Simulation summary

We ran HSE on the point defect Ta_Sb (site 2 of 2) in trigonal GeSb4Te7 (1 in 12) and found that its total spin moment ms of the cell is 2 Bohr magnetons and its largest local magnetic moment (spin contribution) is 1.337 Bohr magnetons.
We ran SCAN+rVV10 on a neutral H interstitial in RuAgO3 in Pmmm (30-atom cell) and found that its density of electronic states g(E) within roughly 0.4 eV on either side of the Fermi level is 0.487 states/eV per atom.
When the Ti2VSn(110) surface in P4/mmm (4.7 Å film) is calculated with HSE (remark: doubtful: it includes the strain energy of another functional's geometry), the surface energy γ is 1.2 J/m².
When the point defect Nb_Cu (site 2 of 2) in kesterite-type Cu2ZnGeTe4 (1 in 8) is calculated with DFT-LDA (remark: doubtful: it includes the strain energy of another functional's geometry), the ΔE_sub is 1.7 eV.
When the point defect Pb_Ba (11-fold site) in Ba2PN3 in P-1 (1 in 12) is calculated with HSE (remark: doubtful: the result may have an error that comes from the set-up or the analysis), the doped-site bond distance d_avg, averaged over the 11 nearest neighbours is 3.029 Å.
We ran r2SCAN+D3(BJ)-ATM on the neutral point defect V_S (next to 4 Sc) in Sc5CuS8 in F-43m (28-atom cell) and found that its calculated widest DOS gap near the Fermi level EF is 0.809 eV and its calculated energy of the lowest unoccupied state relative to the highest occupied state is 0.331 eV.
We ran r²SCAN on Ba2PdTe in Imma and found that its formation energy from the elements is -1.2 eV/atom.
When Pd substituting for Ni in NiCu3 in I4/mmm (1 in 8) is calculated with HSEsol, the density of electronic states g(E) within roughly 0.4 eV on either side of the Fermi level is 0.277 states/eV per atom.
We ran GGA-PBEsol on the neutral point defect Fe_Pt in FePtPd2Ni4 in Pmmm (32-atom cell, from the pure elements) and found that its energy of formation is 0.0 eV.
When the point defect Zr_U in USi3 in Pm-3m (1 in 8) is calculated with TM, the ΔE_sub is 0.5 eV.
We ran HSE on the point defect Pd_Pt (site 2 of 2) in D0a NbPt3 (1 in 24) and found that its ΔE_sub is 0.3 eV.
When Co3Zn in P4/mmm is calculated with LDA (VWN), the density of electronic states g(E) within roughly 0.2 eV on either side of the Fermi level is 1.220 states/eV per atom, the mean carrier speed at the Fermi energy is 2.497 10⁵ m/s, the spin polarisation in the vicinity of the Fermi level is -67.32 % and the largest local magnetic moment (spin contribution) is 1.639 Bohr magnetons.
We ran HSEsol on a (111) slab of Pd2Ni6N (about 8 Å thick (on the ordered crystal's own axes), with Cu for the outermost Ni) (remark: doubtful: this k-mesh is coarse for a metal) and found that its vacuum work function is 4.8 eV.
We ran r2SCAN+D3(BJ)-ATM+SOC on the neutral point defect V_S (site 1 of 5) in W3Mo2S5Se5 in Cm (30-atom cell, from the pure elements) (remark: doubtful: it includes the strain energy of another functional's geometry) and found that its energy of formation is 3.3 eV.
We ran GGA-PBEsol on the TiNb(110) surface in Pm-3m (9.1 Å film) and found that its density of electronic states g(E) within roughly 0.2 eV on either side of the Fermi level is 1.632 states/eV per atom.
We ran r2SCAN+rVV10 on 4H-BaCrO3 in P63/mmc (remark: not the ground state) and found that its density of electronic states g(E) within roughly 0.4 eV on either side of the Fermi level is 0.422 states/eV per atom, its spin polarisation in the vicinity of the Fermi level is 100 % and its largest local magnetic moment (spin contribution) is 1.863 Bohr magnetons.
When CrSb3Se4S4 in C2/m is calculated with vdW-DF-C09, the density of electronic states g(E) within roughly 0.4 eV on either side of the Fermi level is 0.309 states/eV per atom, the spin polarisation in the vicinity of the Fermi level is -3.94 % and the largest local magnetic moment (spin contribution) is 2.324 Bohr magnetons.
When 6R-TaSe2 is calculated with r2SCAN+rVV10, the unit cell dimension a is 3.470 Å and the unit-cell edge length c is 37.95 Å. Experiment gives TaSe2 (R3m) a = 3.46, c = 37.9 Å (6R, phase reported at Ta excess x 0.03-0.25).
When Co substituting for Ir (next to 6 Ga and 7 Ir) in Ir2Ga in P2/m (1 in 16) is calculated with r²SCAN, the unit cell dimension a is 4.614 Å, the length of lattice vector b is 2.792 Å, the unit-cell edge length c is 6.554 Å, the doped-site bond distance d_avg, averaged over the 13 nearest neighbours is 2.729 Å and the relative change in mean atomic volume is -0.980 %.
When the Au3Ag2In(11-20) surface in P-6m2 (5.9 Å film) is calculated with HSE12s, the calculated bandgap is 0.0 eV.
When epsilon-Ni3N is calculated with BEEF-vdW, the density of electronic states g(E) within roughly 0.4 eV on either side of the Fermi level is 0.706 states/eV per atom.
When the (100) surface of MgSc2Sn2 in P4/mbm (11.1 Å film) is calculated with r²SCAN, the vacuum work function is 3.4 eV.
When the URuGa(10-10) surface in P-62m (17.4 Å film) is calculated with BEEF-vdW, the net magnetic moment μ is 0.7 μB/atom.
We ran GGA-PBEsol on a neutral Zr vacancy in Zr3N in R-3c (32-atom cell) and found that its density of electronic states g(E) within roughly 0.4 eV on either side of the Fermi level is 0.845 states/eV per atom.